Calculated properties

hydrogen-terminated Si(001) 2×1 surface, band of the Si-H stretch of SiH bonded to two Si and Sn (one mode per cell) at the reacting site after the step H* + H* → H2(g) (at neighbouring atoms of two dimers in one row (Si-H and Sn-H)), cell area 2.4 nm² | r2SCAN+rVV10 (remark: not checked against measurements; the product may have lower forms) | infrared intensity I_⊥ (per cell, field perpendicular to the surface plane) 17 km/mol
amorphous SiO2 with 4.1 OH per nm², band of the rock of CH3 bonded to C (mixed with the rock of CH3 bonded to N; C-C stretch of CH3 bonded to C; the highest in wavenumber of 3 such; 3 modes per cell) at the reacting site before the step O-H* + O-Hf(NEtMe)3* → (O)2Hf(NEtMe)2* + HNEtMe (earlier: Hf(NEtMe)4 binds at O-H and loses NEtMe as HNEtMe), 1.5 nm² cell | r2SCAN+rVV10 (remark: not checked against measurements; one small patch, and a learned potential made the glass) | infrared intensity I_⊥ (per cell, field perpendicular to the surface plane) 2.0 km/mol